* MoTe2 (space group P21/m): LDA D(E) averaged from about 0.4 eV below to about 0.4 eV above EF 0.377 states/eV per atom
* NbK₃O₈ (space group I4̄2m), point defect v_K⁰ (12-fold site), 24-atom cell: r²SCAN total spin magnetic moment of the cell 0.999 μB, largest local spin magnetic moment μ_spin 0.112 μB
* TiHfCd₂O₆ (space group R3): GGA-PBEsol density 7.649 g/cm3, mean nearest-neighbour distance 2.019 Å, unit-cell edge length a 5.435 Å, c-axis lattice parameter 13.93 Å, mean bond length at the Hf site for 6-fold coordination 2.079 Å, mean bond length at the Ti site for 6-fold coordination 1.978 Å
* monoclinic zinc tungstate, point defect W_Zn⁰, 24-atom cell: GGA-PBEsol average outward breathing displacement of the defect's nearest neighbours -0.089 Å, max. displacement of host atoms 0.136 Å
* Ta4AsP3 (space group Cm): r²SCAN atomic volume 16.2 Å3/atom
* NbB2, (11-20) film, about 9 Å thick, with W for the outermost Nb: optB86b-vdW calculated Eg 0.00 eV
* (100) TiVO₄ surface (space group Cmmm), 6.5 Å film: LDA (remark: doubtful) workfunction 5.99 eV
* PtSnSSe₃ (space group Pm): rev-vdW-DF2 unit-cell edge length a 6.519 Å, b 3.782 Å, c-axis lattice parameter 11.08 Å